Calculated properties

o-hafnia (space group Pca2_1), Si substituting for Hf (Si_Hf), spin-polarized, total moment 1 μB at charge state +1 and 0 μB at charge state 0 by HSE (remark: such barriers missed their lab check, and real ones can be far lower) -> classical capture barrier from the configuration-coordinate curves (electron capture at charge +1) 2.41 eV
aluminum nitride (AlN), vacancy-Ga pair (V_N–Ga_Al), spin-polarized, total moment 1 μB at charge state +2 and 0 μB at charge state +1 by DD-r2SCAN (remark: such barriers missed their lab check, and real ones can be far lower) -> classical capture barrier from the configuration-coordinate curves (hole capture at charge +1) 0.03 eV, Marcus capture barrier (hole capture at charge +1) 0.01 eV
anatase TiO2 (space group I41/amd), Zn on Ti's site, net spin 1 μB at charge -1 and 0 μB at charge -2 by HSE (remark: one charge is never the lowest (negative U); the host also self-traps holes; from an extrapolated curve; such barriers missed their lab check, and real ones can be far lower) -> classical capture barrier from the configuration-coordinate curves (hole capture at charge -2) 0.02 eV, Marcus capture barrier (hole capture at charge -2) 0.03 eV
gallium(III) nitride (GaN), vacancy-Mg pair (V_N–Mg_Ga), spin-polarized, total moment 1 μB at charge state +1 and 0 μB at charge state 0 by HISS (remark: one charge is never the lowest (negative U); such barriers missed their lab check, and real ones can be far lower) -> classical capture barrier from the configuration-coordinate curves (electron capture at charge +1) 0.81 eV, Marcus capture barrier (electron capture at charge +1) 0.79 eV, Marcus capture barrier (hole capture at charge 0) 0.01 eV
beta-Ga2O3 (space group C2/m), interstitial O, net spin 1 μB at charge +1 and 0 μB at charge 0 by HISS (remark: such barriers missed their lab check, and real ones can be far lower) -> classical capture barrier from the configuration-coordinate curves (electron capture at charge +1) 0.37 eV, Marcus capture barrier (electron capture at charge +1) 0.36 eV
4H-SiC (space group P63mc), Mg on Si's site next to Ti on Si's site, on the quasi-cubic site of Si and the quasi-cubic site of Si, net spin 2 μB at charge 0 and 1 μB at charge -1 by r²SCAN (remark: the spin is unsure; from an extrapolated curve; such barriers missed their lab check, and real ones can be far lower) -> classical capture barrier from the configuration-coordinate curves (hole capture at charge -1) 0.04 eV
gallium(III) arsenide (GaAs), O substituting for As (O_As), spin-polarized, total moment 0 μB at charge state +1 and 1 μB at charge state 0 by HISS (remark: one charge is never the lowest (negative U); such barriers missed their lab check, and real ones can be far lower) -> classical capture barrier from the configuration-coordinate curves (electron capture at charge +1) 0.05 eV, Marcus capture barrier (electron capture at charge +1) 0.00 eV, classical capture barrier from the configuration-coordinate curves (hole capture at charge 0) 0.38 eV, Marcus capture barrier (hole capture at charge 0) 0.38 eV
β-silicon nitride, vacancy-O pair (V_N–O_N), N sites: CN = 3 to Si, d_avg = 1.73 Å, and CN = 3 to Si, d_avg = 1.74 Å, M = 1 μB (q = +1), 0 μB (q = 0) by HSE (remark: one charge is never the lowest (negative U); from an extrapolated curve; such barriers missed their lab check, and real ones can be far lower) -> classical capture barrier from the configuration-coordinate curves (electron capture at charge +1) 2.07 eV
zinc(II) oxide (ZnO), As substituting for O (As_O), spin-polarized, total moment 0 μB at charge state +5 and 1 μB at charge state +4, not the lowest-energy structure but a metastable one at charge state +5 by HISS (remark: it has rearranged away from the named sites; one charge is never the lowest (negative U); the same atoms are lower as another defect; an unsure charge correction; one vibration describes it poorly; from an extrapolated curve; such barriers missed their lab check, and real ones can be far lower) -> classical capture barrier from the configuration-coordinate curves (electron capture at charge +5) 0.04 eV, Marcus capture barrier (electron capture at charge +5) 0.03 eV, Marcus capture barrier (hole capture at charge +4) 0.06 eV
ordered Hf0.5Zr0.5O2 (space group Pc), H-W pair (H_i–W_Hf), spin-polarized, total moment 0 μB at charge state +3 and 1 μB at charge state +2 by r²SCAN (remark: the pair isn't bound at some charges; from an extrapolated curve; such barriers missed their lab check, and real ones can be far lower) -> classical capture barrier from the configuration-coordinate curves (electron capture at charge +3) 0.60 eV
alpha-aluminum oxide, C substituting for O (C_O), spin-polarized, total moment 1 μB at charge state +1 and 2 μB at charge state 0 by r²SCAN (remark: one charge is never the lowest (negative U); a lower electronic state was found; one vibration describes it poorly; from an extrapolated curve; such barriers missed their lab check, and real ones can be far lower) -> classical capture barrier from the configuration-coordinate curves (electron capture at charge +1) 0.02 eV
cubic yttria (space group Ia-3), vanadium substituting for Y, Y site, CN = 6 (O), d_avg = 2.28 Å, M = 0 μB (q = +2), 1 μB (q = +1) by HSE (remark: from an extrapolated curve; such barriers missed their lab check, and real ones can be far lower) -> classical capture barrier from the configuration-coordinate curves (electron capture at charge +2) 0.95 eV
monoclinic zirconium dioxide (space group P2_1/c), O self-interstitial (O_i), spin-polarized, total moment 1 μB at charge state -1 and 0 μB at charge state -2 by HSE (remark: one charge is never the lowest (negative U); such barriers missed their lab check, and real ones can be far lower) -> classical capture barrier from the configuration-coordinate curves (electron capture at charge -1) 0.22 eV, Marcus capture barrier (electron capture at charge -1) 0.33 eV
sinoite (disilicon dinitride oxide), vanadium substituting for Si, spin-polarized, total moment 0 μB at charge state +1 and 1 μB at charge state 0 by r²SCAN (remark: such barriers missed their lab check, and real ones can be far lower) -> classical capture barrier from the configuration-coordinate curves (hole capture at charge 0) 0.11 eV, Marcus capture barrier (hole capture at charge 0) 0.10 eV